Simulation summary

SnBa₂Te₂S₂ [P2₁/m, no. 11]
functional: r2SCAN+rVV10
mean energy of the filled tellurium 5s states measured from the valence band edge: -10.34 eV
tellurium 5p occupation number per atom: 4.8
mean energy of the filled tellurium 5p states measured from the valence band edge: -1.62 eV
sulfur 3p occupation number per atom: 5.0
mean energy of the filled sulfur 3p states measured from the valence band edge: -2.42 eV

Rb₂GeBr₂Cl₄ [I4/mmm, no. 139]
functional: r2SCAN+rVV10
mean energy of the filled bromine 4p states measured from the valence band edge: -1.24 eV
chlorine 3p occupation number per atom: 5.5
mean energy of the filled chlorine 3p states measured from the valence band edge: -1.86 eV